Computed values

H adatom on free-standing monolayer SnS (puckered) by DFT-HSE06 (remark: such sites, shapes and spins missed their lab check) -> elevation of the hydrogen atom above the sheet's outer plane of atoms with charge 0 1.68 Å, Bader charge of H for the defect in charge state 0 -0.33 e, total magnetic moment (spin only) in charge state -1 0.0 μB, shortest H–Sn interatomic distance at charge -1 1.95 Å, elevation of the hydrogen atom above the sheet's outer plane of atoms with charge -1 0.40 Å, Bader charge of H for the defect in charge state -1 -0.45 e
missing Mo atom next to an adsorbed H atom in unsupported monolayer 2H-MoSe$_2$ by DFT-HSE06 (remark: such sites, shapes and spins missed their lab check) -> elevation of the hydrogen atom above the sheet's outer plane of atoms with charge 0 1.20 Å, Bader charge of H for the defect in charge state 0 -0.09 e, shortest H–Se interatomic distance at charge -1 1.49 Å, elevation of the hydrogen atom above the sheet's outer plane of atoms with charge -1 1.16 Å, Bader charge of H for the defect in charge state -1 -0.10 e, shortest H–Se interatomic distance at charge -2 1.49 Å
missing W atom next to an adsorbed H atom in unsupported monolayer 2H-WSe$_2$ by DFT-HSE06 (remark: such sites, shapes and spins missed their lab check) -> elevation of the hydrogen atom above the sheet's outer plane of atoms with charge -2 1.11 Å, Bader charge of H for the defect in charge state -2 -0.13 e
hydrogen adatom on a free-standing trigonal-prismatic (2H) MoTe$_2$ monolayer by DFT-HSE06 (remark: the same atoms are lower as another defect; such sites, shapes and spins missed their lab check) -> elevation of the hydrogen atom above the sheet's outer plane of atoms with charge 0 0.03 Å, Bader charge of H for the defect in charge state 0 -0.22 e, shortest H–Mo interatomic distance at charge -1 1.68 Å, elevation of the hydrogen atom above the sheet's outer plane of atoms with charge -1 0.04 Å, Bader charge of H for the defect in charge state -1 -0.22 e